First-principles data

At the r2SCAN level, an intermetallic ScTiMn4(12-32) slab [R3m] shows a surface energy of 1.84 J/m².

According to r2SCAN, manganese niobium oxide (MnNb11O12) [I4/mmm] has a density of 7.07 g/cm³, an energy above competing phases of 30 meV/atom, a cohesive energy of 6.68 eV/atom and a states at Fermi level of 0.28 per eV per atom.

At the r2SCAN level, ruthenium copper silicide (RuCu3Si3) [C2/m] shows a volume of 12.7 Å³ per atom.

According to r2SCAN, C21N [P-1] has a magnetic moment of 0.00 μB per atom.

At the r2SCAN level, an intermetallic WCoBe(103) slab [Imma] shows a surface energy of 3.39 J/m².

At the r2SCAN level, intermetallic TiTaMn6 [P4/mmm] (spin-restricted) shows a theoretical band gap of 0.00 eV.

According to r²SCAN+U+rVV10, nickel tin ruthenium oxide (Ni2SnRuO6) [R3] (remark: the magnetic order is undecided) has a magnetic moment of 0.05 μB per atom.

According to r2SCAN, manganese iron arsenide (Mn2FeAs) [Pmmm] has a bulk modulus of 96 GPa.

At the r²SCAN+rVV10 level, SiS [C2/c] shows a bulk modulus of 39 GPa.

At the r²SCAN+rVV10 level, CrTaMo4Te6 [Pm] shows a formation energy of -0.19 eV per atom.

At the r2SCAN level, BaCrHfO6 [P-1] shows a volume of 14.1 Å³ per atom.

According to r2SCAN, calcium iron indium oxide (CaFeIn3O4) [Cm] has a volume of 14.1 Å³ per atom.

At the r²SCAN+U level, Mn7CrO8 [P42/mmc] shows a largest atomic moment of 3.98 μB, a magnetisation of 0.00 T and a lead of parallel spins over the best other order of -196 meV per magnetic atom.

According to r2SCAN, strontium nitride (Sr3N2) [Ia-3] (spin-restricted) has a theoretical least direct gap of 0.71 eV.

At the HSE06 level, Ta2ZnYbKN5 [Cc] shows a theoretical least direct gap of 1.67 eV, a density of 7.48 g/cm³ and an energy above competing phases of 130 meV/atom.

At the r2SCAN level, MoIrAl3 [P-3m1] shows a formation energy of -0.38 eV per atom.